At the r2SCAN+U+rVV10 level, monoclinic ordered TiBr1.5Cl1.5 (Pm) shows an energy above the hull (EAH) of 28 meV atom⁻¹ and a density ρ of 3.41 g/cm³. At the r2SCAN+rVV10 level, rhombohedral Cs4Pm3HoS8 (R-3m) shows a cell volume per atom of 29.8 Å³/atom. According to r2SCAN+U+rVV10, monoclinic LiMnBr4 (P2/m) has a minimum manganese–bromine bond distance d_min of 2.47 Å and a minimum lithium–bromine bond distance d_min of 2.60 Å. According to r2SCAN+rVV10, monoclinic Cs2CeAg2Te4 (C2/m) has a cell volume per atom of 35.2 Å³/atom.